DFT results

Compound  Symmetry  Case  Theory  Result
MoTiS2Se2  P3m1, trigonal  neutral S vacancy (next to 3 Ti), 24 atoms per supercell  r²SCAN+D3(BJ)  electronic DOS in a window of about ±0.4 eV centered on the Fermi energy 0.219 states/eV per atom
Ga2Se3  R-3c  (0001) surface, 8.8 Å film  GGA-PBEsol  CBM depth below vacuum 5.45 eV
Al2Fe3Mo3C2  P-4m2, tetragonal  substitutional Cr on the Mo site (site 2 of 2), 8.33% Cr-doped  GGA-PBE  cell parameter a 3.980 Å; c 7.914 Å; avg. dopant–NN distance (2 neighbors) 1.899 Å; atomic volume change ΔΩ/Ω0 -1.082 %
NbTaO5(100) slab  Pmn21, orthorhombic  5.8 Å slab  GGA-PBE  computed bandgap energy 2.17 eV